Relaxed structures from a DFT study of O2 adsorbed on bare rutile GeO2(110)

They can include metastable forms and reference structures, such as a clean host or a free molecule. Learned potentials proposed many of the starting structures, and made any amorphous part.

A slab (Ge48O98, net moment 2 μB), relaxed in r2SCAN+rVV10 with the first 72 atoms held:
146
Lattice="10.6193 0 0 3.3333 10.0826 0 0 0 29" pbc="T T F"
O 6.471 0.84 5
O 8.796 2.521 5
O 11.121 4.201 5
O 2.828 5.881 5
O 5.153 7.562 5
O 7.479 9.242 5
Ge 5.308 0 6.067
Ge 7.633 1.681 6.067
Ge 9.959 3.361 6.067
Ge 12.284 5.041 6.067
Ge 3.99 6.722 6.067
Ge 6.316 8.402 6.067
O 8.778 0.096 6.162
O 4.163 1.584 6.163
O 11.103 1.776 6.162
O 6.489 3.264 6.163
O 2.809 3.457 6.162
O 8.814 4.944 6.163
O 5.135 5.137 6.162
O 11.139 6.625 6.163
O 7.46 6.818 6.162
O 2.846 8.305 6.163
O 9.786 8.498 6.162
O 5.171 9.986 6.163
Ge 10.618 0 6.459
Ge 2.324 1.68 6.459
Ge 4.649 3.361 6.459
Ge 6.975 5.041 6.459
Ge 9.3 6.722 6.459
Ge 11.626 8.402 6.459
O 6.47 0.84 7.44
O 8.796 2.52 7.44
O 11.121 4.2 7.44
O 2.827 5.881 7.44
O 5.153 7.561 7.44
O 7.478 9.242 7.44
O 10.617 0 8.256
O 2.323 1.68 8.256
O 4.649 3.361 8.256
O 6.974 5.041 8.256
O 9.299 6.722 8.256
O 11.625 8.402 8.256
Ge 6.47 0.84 9.282
Ge 8.795 2.52 9.282
Ge 11.121 4.2 9.282
Ge 2.827 5.881 9.282
Ge 5.152 7.561 9.282
Ge 7.478 9.242 9.282
O 8.347 0.692 9.391
O 4.593 0.988 9.39
O 10.672 2.372 9.391
O 6.918 2.668 9.39
O 2.378 4.053 9.391
O 9.244 4.349 9.39
O 4.704 5.733 9.391
O 11.569 6.029 9.39
O 7.029 7.413 9.391
O 3.276 7.71 9.39
O 9.355 9.094 9.391
O 5.601 9.39 9.39
Ge 1.161 0.84 9.512
Ge 3.486 2.52 9.512
Ge 5.811 4.201 9.512
Ge 8.137 5.881 9.512
Ge 10.462 7.562 9.512
Ge 12.788 9.242 9.512
O 10.617 -0.001 10.677
O 2.323 1.68 10.677
O 4.649 3.36 10.677
O 6.974 5.041 10.677
O 9.3 6.721 10.677
O 11.625 8.402 10.677
O 6.47 0.84 11.249
O 8.797 2.522 11.249
O 2.825 5.88 11.249
O 5.153 7.562 11.248
O 7.478 9.242 11.249
O 11.121 4.201 11.253
Ge 5.307 0 12.413
Ge 7.633 1.681 12.409
Ge 9.96 3.362 12.419
Ge 12.281 5.039 12.418
Ge 3.989 6.721 12.409
Ge 6.315 8.402 12.413
O 8.74 0.147 12.534
O 4.2 1.532 12.535
O 11.066 1.827 12.537
O 6.525 3.213 12.534
O 2.772 3.508 12.536
O 8.85 4.894 12.537
O 5.097 5.189 12.534
O 11.176 6.574 12.537
O 7.422 6.87 12.534
O 2.882 8.254 12.534
O 9.748 8.55 12.534
O 5.208 9.934 12.535
Ge 10.617 -0.001 12.644
Ge 2.323 1.68 12.645
Ge 4.649 3.36 12.644
Ge 6.974 5.041 12.644
Ge 9.299 6.721 12.644
Ge 11.625 8.402 12.644
O 6.47 0.84 13.669
O 8.792 2.518 13.666
O 11.121 4.201 13.68
O 2.83 5.883 13.665
O 5.153 7.562 13.669
O 7.478 9.242 13.67
O 2.325 1.677 14.486
O 4.651 3.359 14.485
O 6.971 5.043 14.485
O 9.297 6.725 14.486
O 11.624 8.405 14.485
O 3.332 10.079 14.485
Ge 6.469 0.839 15.463
Ge 8.793 2.519 15.458
Ge 11.12 4.2 15.487
Ge 2.83 5.883 15.457
Ge 5.154 7.563 15.463
Ge 7.478 9.242 15.464
O 10.629 2.418 15.748
O 2.348 4.108 15.748
O 9.274 4.293 15.748
O 11.613 5.982 15.749
O 8.307 0.743 15.761
O 4.63 0.935 15.764
O 6.955 2.615 15.761
O 4.667 5.787 15.761
O 6.993 7.466 15.764
O 3.315 7.658 15.76
O 9.316 9.146 15.764
O 5.64 9.339 15.764
Ge 1.158 0.842 15.857
Ge 3.486 2.523 15.854
Ge 5.811 4.201 15.859
Ge 8.138 5.878 15.857
Ge 10.464 7.561 15.855
Ge 12.788 9.242 15.859
O 10.617 0 16.927
O 2.317 1.69 16.925
O 4.647 3.362 16.926
O 6.975 5.041 16.927
O 9.307 6.713 16.925
O 11.626 8.399 16.927
O 11.096 4.176 18.095
O 11.944 4.774 18.704

A slab (Ge48O98, net moment 2 μB), relaxed in r2SCAN+rVV10 with the first 72 atoms held:
146
Lattice="10.6193 0 0 3.3333 10.0826 0 0 0 29" pbc="T T F"
O 6.471 0.84 5
O 8.796 2.521 5
O 11.121 4.201 5
O 2.828 5.881 5
O 5.153 7.562 5
O 7.479 9.242 5
Ge 5.308 0 6.067
Ge 7.633 1.681 6.067
Ge 9.959 3.361 6.067
Ge 12.284 5.041 6.067
Ge 3.99 6.722 6.067
Ge 6.316 8.402 6.067
O 8.778 0.096 6.162
O 4.163 1.584 6.163
O 11.103 1.776 6.162
O 6.489 3.264 6.163
O 2.809 3.457 6.162
O 8.814 4.944 6.163
O 5.135 5.137 6.162
O 11.139 6.625 6.163
O 7.46 6.818 6.162
O 2.846 8.305 6.163
O 9.786 8.498 6.162
O 5.171 9.986 6.163
Ge 10.618 0 6.459
Ge 2.324 1.68 6.459
Ge 4.649 3.361 6.459
Ge 6.975 5.041 6.459
Ge 9.3 6.722 6.459
Ge 11.626 8.402 6.459
O 6.47 0.84 7.44
O 8.796 2.52 7.44
O 11.121 4.2 7.44
O 2.827 5.881 7.44
O 5.153 7.561 7.44
O 7.478 9.242 7.44
O 10.617 0 8.256
O 2.323 1.68 8.256
O 4.649 3.361 8.256
O 6.974 5.041 8.256
O 9.299 6.722 8.256
O 11.625 8.402 8.256
Ge 6.47 0.84 9.282
Ge 8.795 2.52 9.282
Ge 11.121 4.2 9.282
Ge 2.827 5.881 9.282
Ge 5.152 7.561 9.282
Ge 7.478 9.242 9.282
O 8.347 0.692 9.391
O 4.593 0.988 9.39
O 10.672 2.372 9.391
O 6.918 2.668 9.39
O 2.378 4.053 9.391
O 9.244 4.349 9.39
O 4.704 5.733 9.391
O 11.569 6.029 9.39
O 7.029 7.413 9.391
O 3.276 7.71 9.39
O 9.355 9.094 9.391
O 5.601 9.39 9.39
Ge 1.161 0.84 9.512
Ge 3.486 2.52 9.512
Ge 5.811 4.201 9.512
Ge 8.137 5.881 9.512
Ge 10.462 7.562 9.512
Ge 12.788 9.242 9.512
O 10.617 -0.001 10.677
O 2.323 1.68 10.677
O 4.649 3.36 10.677
O 6.974 5.041 10.677
O 9.3 6.721 10.677
O 11.625 8.402 10.677
O 6.467 0.839 11.249
O 8.795 2.521 11.248
O 11.12 4.201 11.25
O 2.826 5.882 11.248
O 5.154 7.564 11.249
O 7.477 9.243 11.253
Ge 7.632 1.68 12.409
Ge 9.958 3.361 12.413
Ge 12.283 5.041 12.413
Ge 3.99 6.722 12.409
Ge 6.317 8.403 12.419
Ge 8.638 10.081 12.418
O 8.74 0.148 12.533
O 4.199 1.533 12.538
O 11.065 1.829 12.534
O 6.525 3.213 12.535
O 2.771 3.509 12.534
O 8.851 4.893 12.535
O 5.097 5.189 12.533
O 11.176 6.574 12.535
O 7.423 6.869 12.536
O 2.882 8.254 12.535
O 9.748 8.549 12.536
O 5.207 9.935 12.538
Ge 10.616 0 12.644
Ge 2.322 1.681 12.644
Ge 4.648 3.361 12.644
Ge 6.974 5.041 12.644
Ge 9.299 6.722 12.645
Ge 11.625 8.402 12.644
O 6.473 0.842 13.665
O 8.796 2.521 13.669
O 11.121 4.201 13.67
O 2.827 5.881 13.669
O 5.149 7.558 13.666
O 7.478 9.241 13.68
O 10.613 0.003 14.485
O 2.319 1.686 14.485
O 4.647 3.365 14.485
O 6.973 5.04 14.485
O 9.3 6.721 14.486
O 11.626 8.402 14.485
Ge 6.472 0.843 15.457
Ge 8.797 2.522 15.463
Ge 11.12 4.202 15.464
Ge 2.825 5.881 15.463
Ge 5.15 7.561 15.458
Ge 7.476 9.242 15.487
O 4.635 0.943 15.744
O 5.63 9.336 15.743
O 8.31 0.747 15.761
O 10.635 2.426 15.765
O 6.957 2.618 15.76
O 2.34 4.105 15.765
O 9.282 4.298 15.763
O 4.664 5.785 15.762
O 11.606 5.977 15.763
O 6.985 7.462 15.752
O 3.311 7.657 15.76
O 9.323 9.151 15.752
Ge 1.161 0.838 15.856
Ge 3.487 2.52 15.854
Ge 5.811 4.202 15.859
Ge 8.134 5.884 15.857
Ge 10.461 7.565 15.856
Ge 12.787 9.243 15.859
O 10.618 0 16.927
O 2.331 1.67 16.925
O 4.649 3.358 16.927
O 6.973 5.042 16.927
O 9.294 6.73 16.925
O 11.623 8.404 16.927
O 7.438 9.231 18.095
O 8.063 10.054 18.711

A slab (Ge48O98, net moment 2 μB), relaxed in r2SCAN+rVV10 with the first 72 atoms held:
146
Lattice="10.6193 0 0 3.3333 10.0826 0 0 0 29" pbc="T T F"
O 6.471 0.84 5
O 8.796 2.521 5
O 11.121 4.201 5
O 2.828 5.881 5
O 5.153 7.562 5
O 7.479 9.242 5
Ge 5.308 0 6.067
Ge 7.633 1.681 6.067
Ge 9.959 3.361 6.067
Ge 12.284 5.041 6.067
Ge 3.99 6.722 6.067
Ge 6.316 8.402 6.067
O 8.778 0.096 6.162
O 4.163 1.584 6.163
O 11.103 1.776 6.162
O 6.489 3.264 6.163
O 2.809 3.457 6.162
O 8.814 4.944 6.163
O 5.135 5.137 6.162
O 11.139 6.625 6.163
O 7.46 6.818 6.162
O 2.846 8.305 6.163
O 9.786 8.498 6.162
O 5.171 9.986 6.163
Ge 10.618 0 6.459
Ge 2.324 1.68 6.459
Ge 4.649 3.361 6.459
Ge 6.975 5.041 6.459
Ge 9.3 6.722 6.459
Ge 11.626 8.402 6.459
O 6.47 0.84 7.44
O 8.796 2.52 7.44
O 11.121 4.2 7.44
O 2.827 5.881 7.44
O 5.153 7.561 7.44
O 7.478 9.242 7.44
O 10.617 0 8.256
O 2.323 1.68 8.256
O 4.649 3.361 8.256
O 6.974 5.041 8.256
O 9.299 6.722 8.256
O 11.625 8.402 8.256
Ge 6.47 0.84 9.282
Ge 8.795 2.52 9.282
Ge 11.121 4.2 9.282
Ge 2.827 5.881 9.282
Ge 5.152 7.561 9.282
Ge 7.478 9.242 9.282
O 8.347 0.692 9.391
O 4.593 0.988 9.39
O 10.672 2.372 9.391
O 6.918 2.668 9.39
O 2.378 4.053 9.391
O 9.244 4.349 9.39
O 4.704 5.733 9.391
O 11.569 6.029 9.39
O 7.029 7.413 9.391
O 3.276 7.71 9.39
O 9.355 9.094 9.391
O 5.601 9.39 9.39
Ge 1.161 0.84 9.512
Ge 3.486 2.52 9.512
Ge 5.811 4.201 9.512
Ge 8.137 5.881 9.512
Ge 10.462 7.562 9.512
Ge 12.788 9.242 9.512
O 10.617 -0.001 10.677
O 2.323 1.68 10.677
O 4.649 3.36 10.677
O 6.974 5.041 10.677
O 9.3 6.721 10.677
O 11.625 8.402 10.677
O 6.468 0.838 11.249
O 8.795 2.521 11.248
O 11.121 4.201 11.249
O 2.826 5.881 11.248
O 5.154 7.563 11.248
O 7.478 9.242 11.252
Ge 7.632 1.68 12.409
Ge 9.958 3.36 12.412
Ge 12.283 5.041 12.412
Ge 3.99 6.722 12.408
Ge 6.317 8.403 12.418
Ge 8.639 10.081 12.418
O 8.74 0.148 12.533
O 4.199 1.533 12.536
O 11.065 1.828 12.534
O 6.525 3.213 12.533
O 2.771 3.509 12.534
O 8.851 4.893 12.534
O 5.097 5.189 12.533
O 11.176 6.573 12.534
O 7.423 6.869 12.536
O 2.882 8.254 12.533
O 9.748 8.549 12.537
O 5.207 9.935 12.536
Ge 10.616 0 12.643
Ge 2.323 1.68 12.644
Ge 4.649 3.361 12.644
Ge 6.974 5.041 12.643
Ge 9.3 6.721 12.644
Ge 11.625 8.402 12.643
O 6.473 0.843 13.665
O 8.796 2.521 13.668
O 11.121 4.201 13.67
O 2.826 5.881 13.668
O 5.149 7.56 13.664
O 7.477 9.243 13.679
O 10.614 0.001 14.484
O 2.321 1.683 14.485
O 4.648 3.363 14.485
O 6.975 5.037 14.484
O 9.302 6.717 14.485
O 11.628 8.4 14.484
Ge 6.472 0.842 15.457
Ge 8.796 2.521 15.462
Ge 11.121 4.201 15.464
Ge 2.825 5.88 15.462
Ge 5.15 7.56 15.456
Ge 7.479 9.242 15.487
O 4.637 0.941 15.75
O 6.986 7.46 15.745
O 9.325 9.149 15.744
O 5.632 9.334 15.75
O 8.31 0.745 15.76
O 10.635 2.425 15.763
O 6.958 2.617 15.76
O 2.34 4.104 15.763
O 9.282 4.297 15.763
O 4.664 5.785 15.759
O 11.606 5.976 15.764
O 3.312 7.656 15.76
Ge 1.161 0.837 15.854
Ge 3.488 2.518 15.857
Ge 5.811 4.201 15.858
Ge 8.135 5.882 15.853
Ge 10.461 7.564 15.855
Ge 12.787 9.242 15.858
O 2.328 1.671 16.925
O 4.649 3.36 16.926
O 6.973 5.044 16.925
O 9.291 6.731 16.924
O 11.624 8.402 16.926
O 3.332 10.081 16.926
O 7.516 9.252 18.089
O 6.816 8.491 18.705

A slab (Ge48O98, net moment 2 μB), relaxed in r2SCAN+rVV10 with the first 72 atoms held:
146
Lattice="10.6193 0 0 3.3333 10.0826 0 0 0 29" pbc="T T F"
O 6.471 0.84 5
O 8.796 2.521 5
O 11.121 4.201 5
O 2.828 5.881 5
O 5.153 7.562 5
O 7.479 9.242 5
Ge 5.308 0 6.067
Ge 7.633 1.681 6.067
Ge 9.959 3.361 6.067
Ge 12.284 5.041 6.067
Ge 3.99 6.722 6.067
Ge 6.316 8.402 6.067
O 8.778 0.096 6.162
O 4.163 1.584 6.163
O 11.103 1.776 6.162
O 6.489 3.264 6.163
O 2.809 3.457 6.162
O 8.814 4.944 6.163
O 5.135 5.137 6.162
O 11.139 6.625 6.163
O 7.46 6.818 6.162
O 2.846 8.305 6.163
O 9.786 8.498 6.162
O 5.171 9.986 6.163
Ge 10.618 0 6.459
Ge 2.324 1.68 6.459
Ge 4.649 3.361 6.459
Ge 6.975 5.041 6.459
Ge 9.3 6.722 6.459
Ge 11.626 8.402 6.459
O 6.47 0.84 7.44
O 8.796 2.52 7.44
O 11.121 4.2 7.44
O 2.827 5.881 7.44
O 5.153 7.561 7.44
O 7.478 9.242 7.44
O 10.617 0 8.256
O 2.323 1.68 8.256
O 4.649 3.361 8.256
O 6.974 5.041 8.256
O 9.299 6.722 8.256
O 11.625 8.402 8.256
Ge 6.47 0.84 9.282
Ge 8.795 2.52 9.282
Ge 11.121 4.2 9.282
Ge 2.827 5.881 9.282
Ge 5.152 7.561 9.282
Ge 7.478 9.242 9.282
O 8.347 0.692 9.391
O 4.593 0.988 9.39
O 10.672 2.372 9.391
O 6.918 2.668 9.39
O 2.378 4.053 9.391
O 9.244 4.349 9.39
O 4.704 5.733 9.391
O 11.569 6.029 9.39
O 7.029 7.413 9.391
O 3.276 7.71 9.39
O 9.355 9.094 9.391
O 5.601 9.39 9.39
Ge 1.161 0.84 9.512
Ge 3.486 2.52 9.512
Ge 5.811 4.201 9.512
Ge 8.137 5.881 9.512
Ge 10.462 7.562 9.512
Ge 12.788 9.242 9.512
O 10.617 -0.001 10.677
O 2.323 1.68 10.677
O 4.649 3.36 10.677
O 6.974 5.041 10.677
O 9.3 6.721 10.677
O 11.625 8.402 10.677
O 6.47 0.84 11.25
O 8.794 2.521 11.249
O 11.122 4.203 11.249
O 5.15 7.561 11.249
O 7.478 9.243 11.248
O 2.826 5.882 11.253
Ge 5.307 0 12.413
Ge 7.632 1.681 12.413
Ge 9.958 3.361 12.409
Ge 12.285 5.043 12.419
Ge 3.987 6.72 12.418
Ge 6.314 8.402 12.409
O 8.74 0.148 12.534
O 4.2 1.532 12.535
O 11.065 1.828 12.533
O 6.525 3.213 12.535
O 2.772 3.508 12.536
O 8.85 4.893 12.535
O 5.098 5.188 12.536
O 11.175 6.574 12.538
O 7.423 6.87 12.533
O 2.881 8.255 12.538
O 9.748 8.55 12.534
O 5.207 9.935 12.535
Ge 10.617 0 12.643
Ge 2.323 1.68 12.644
Ge 4.648 3.361 12.644
Ge 6.974 5.041 12.643
Ge 9.299 6.722 12.644
Ge 11.624 8.402 12.644
O 6.47 0.84 13.67
O 8.795 2.52 13.669
O 11.118 4.197 13.666
O 2.828 5.88 13.68
O 5.156 7.564 13.665
O 7.478 9.242 13.669
O 10.615 0.005 14.485
O 2.323 1.679 14.485
O 4.649 3.36 14.486
O 6.975 5.041 14.485
O 9.295 6.725 14.485
O 11.621 8.407 14.485
Ge 6.47 0.841 15.464
Ge 8.794 2.52 15.463
Ge 11.118 4.2 15.458
Ge 2.825 5.881 15.487
Ge 5.154 7.564 15.457
Ge 7.479 9.244 15.463
O 11.598 5.975 15.744
O 3.318 7.664 15.744
O 8.308 0.744 15.765
O 4.631 0.937 15.763
O 10.632 2.424 15.762
O 6.955 2.617 15.763
O 2.334 4.1 15.752
O 9.28 4.296 15.76
O 4.672 5.79 15.752
O 6.992 7.468 15.761
O 9.318 9.148 15.765
O 5.64 9.339 15.759
Ge 1.16 0.84 15.859
Ge 3.483 2.523 15.857
Ge 5.81 4.204 15.855
Ge 8.136 5.882 15.858
Ge 10.463 7.559 15.856
Ge 12.789 9.242 15.854
O 2.323 1.681 16.927
O 4.643 3.369 16.925
O 6.973 5.043 16.926
O 9.3 6.721 16.927
O 11.633 8.392 16.925
O 3.332 10.079 16.926
O 2.791 5.873 18.095
O 3.475 6.652 18.706

A slab (Ge48O98, net moment 2 μB), relaxed in r2SCAN+rVV10 with the first 72 atoms held:
146
Lattice="10.6193 0 0 3.3333 10.0826 0 0 0 29" pbc="T T F"
O 6.471 0.84 5
O 8.796 2.521 5
O 11.121 4.201 5
O 2.828 5.881 5
O 5.153 7.562 5
O 7.479 9.242 5
Ge 5.308 0 6.067
Ge 7.633 1.681 6.067
Ge 9.959 3.361 6.067
Ge 12.284 5.041 6.067
Ge 3.99 6.722 6.067
Ge 6.316 8.402 6.067
O 8.778 0.096 6.162
O 4.163 1.584 6.163
O 11.103 1.776 6.162
O 6.489 3.264 6.163
O 2.809 3.457 6.162
O 8.814 4.944 6.163
O 5.135 5.137 6.162
O 11.139 6.625 6.163
O 7.46 6.818 6.162
O 2.846 8.305 6.163
O 9.786 8.498 6.162
O 5.171 9.986 6.163
Ge 10.618 0 6.459
Ge 2.324 1.68 6.459
Ge 4.649 3.361 6.459
Ge 6.975 5.041 6.459
Ge 9.3 6.722 6.459
Ge 11.626 8.402 6.459
O 6.47 0.84 7.44
O 8.796 2.52 7.44
O 11.121 4.2 7.44
O 2.827 5.881 7.44
O 5.153 7.561 7.44
O 7.478 9.242 7.44
O 10.617 0 8.256
O 2.323 1.68 8.256
O 4.649 3.361 8.256
O 6.974 5.041 8.256
O 9.299 6.722 8.256
O 11.625 8.402 8.256
Ge 6.47 0.84 9.282
Ge 8.795 2.52 9.282
Ge 11.121 4.2 9.282
Ge 2.827 5.881 9.282
Ge 5.152 7.561 9.282
Ge 7.478 9.242 9.282
O 8.347 0.692 9.391
O 4.593 0.988 9.39
O 10.672 2.372 9.391
O 6.918 2.668 9.39
O 2.378 4.053 9.391
O 9.244 4.349 9.39
O 4.704 5.733 9.391
O 11.569 6.029 9.39
O 7.029 7.413 9.391
O 3.276 7.71 9.39
O 9.355 9.094 9.391
O 5.601 9.39 9.39
Ge 1.161 0.84 9.512
Ge 3.486 2.52 9.512
Ge 5.811 4.201 9.512
Ge 8.137 5.881 9.512
Ge 10.462 7.562 9.512
Ge 12.788 9.242 9.512
O 10.617 -0.001 10.677
O 2.323 1.68 10.677
O 4.649 3.36 10.677
O 6.974 5.041 10.677
O 9.3 6.721 10.677
O 11.625 8.402 10.677
O 6.47 0.84 11.249
O 8.795 2.52 11.249
O 11.121 4.2 11.248
O 2.829 5.882 11.249
O 7.476 9.24 11.249
O 5.153 7.561 11.253
Ge 5.307 -0.001 12.409
Ge 7.633 1.68 12.413
Ge 9.958 3.36 12.413
Ge 12.284 5.041 12.409
Ge 3.992 6.723 12.418
Ge 6.313 8.4 12.419
O 8.74 0.148 12.535
O 4.2 1.532 12.533
O 11.065 1.828 12.535
O 6.526 3.212 12.534
O 2.772 3.508 12.534
O 8.851 4.893 12.534
O 5.098 5.188 12.537
O 11.176 6.573 12.533
O 7.423 6.868 12.537
O 2.882 8.254 12.536
O 9.748 8.55 12.534
O 5.207 9.935 12.536
Ge 10.617 -0.001 12.645
Ge 2.323 1.68 12.644
Ge 4.649 3.36 12.643
Ge 6.974 5.04 12.644
Ge 9.3 6.721 12.644
Ge 11.625 8.402 12.644
O 6.47 0.84 13.669
O 8.795 2.52 13.67
O 11.12 4.2 13.669
O 2.823 5.879 13.665
O 5.152 7.562 13.68
O 7.481 9.245 13.666
O 10.616 0.001 14.486
O 2.323 1.682 14.486
O 4.65 3.356 14.485
O 6.977 5.036 14.485
O 9.303 6.718 14.485
O 11.623 8.402 14.485
Ge 6.471 0.84 15.463
Ge 8.796 2.52 15.464
Ge 11.12 4.199 15.463
Ge 2.825 5.879 15.457
Ge 5.154 7.561 15.487
Ge 7.48 9.243 15.458
O 4.662 5.778 15.744
O 7 7.468 15.743
O 8.31 0.744 15.763
O 4.633 0.936 15.762
O 10.634 2.423 15.763
O 6.957 2.616 15.765
O 2.339 4.104 15.759
O 9.281 4.295 15.765
O 11.606 5.975 15.761
O 3.307 7.652 15.752
O 9.319 9.147 15.76
O 5.645 9.342 15.752
Ge 1.163 0.837 15.857
Ge 3.486 2.52 15.859
Ge 5.809 4.201 15.853
Ge 8.136 5.883 15.855
Ge 10.462 7.561 15.858
Ge 12.789 9.239 15.856
O 2.324 1.679 16.927
O 4.648 3.364 16.926
O 6.965 5.051 16.924
O 9.298 6.721 16.926
O 11.626 8.4 16.927
O 3.336 10.074 16.925
O 5.192 7.573 18.094
O 4.612 6.716 18.709
